1. CaMgIn in P4/nmm, No. 129: BEEF-vdW (remark: without LO-TO splitting) top optical phonon 229 cm⁻¹
2. L21 MnCo$_2$Al(110) surface, 9.9 Å thick film: DFT (r2SCAN) surface energy 2.36 J/m²
3. Ni$_2$CuAl$_2$(11$\bar{2}$0) surface in R3m, No. 160, 6.7 Å thick film: hybrid DFT (HSE06) density of states within about 0.2 eV of the Fermi level 0.374 states/eV per atom
4. TiRhPdGa in I-4m2, Pb substituting for Ga, 1 in 8: DFT (r2SCAN) lattice constant a 4.006 Å, lattice constant c 7.314 Å, mean distance from the doped site to its 12 nearest neighbours 2.836 Å, change in volume per atom 2.046 %
5. Ni$_2$AuSn$_2$Sb$_2$ in R$\bar{3}$m, No. 166: SG4 density of states within about 0.2 eV of the Fermi level 0.510 states/eV per atom
6. IrPt$_2$AgO$_6$ in R3, No. 146: MS1 energy of formation -0.25 eV per atom
7. Ti$_3$PdPt$_2$Ge$_2$Si in Amm2, No. 38: DFT (LDA) (remark: doubtful: it includes the strain energy of another functional's geometry) energy of mixing from Ti3Pd3Ge2Si and Ti3Pt3Ge2Si in the P-62m structure -4.774 meV/atom
8. VCr, (010)-oriented film, ~10 Å thick ({110} of the parent cubic lattice), outermost Cr replaced by Fe: DFT (r2SCAN) work function 4.69 eV
9. In$_2$Al$_2$BAs$_5$(11$\bar{2}$0) surface in R3m, No. 160, 4.0 Å thick film: DFT (r2SCAN) calculated band gap 1.74 eV
10. Ba$_3$W$_2$O$_9$ in R$\bar{3}$c, No. 167, Rb$_\text{Ba}$, 1 out of 6: DD-RSH-CAM calculated gap between filled and empty levels 4.525 eV, net spin moment of the cell 1 μB, largest spin moment on one atom 0.868 μB
11. Sc$_3$InAl$_2$N$_6$ in Pm, No. 6, Zr$_\text{Sc}$ (site 2 of 3), 1 out of 6: DFT (r2SCAN) substitution energy 1.13 eV
12. ScTi$_2$Co$_3$ in P4/mmm, No. 123: DFT-PBEsol density of states within about 0.4 eV of the Fermi level 1.007 states/eV per atom, largest spin moment on one atom 0.009 μB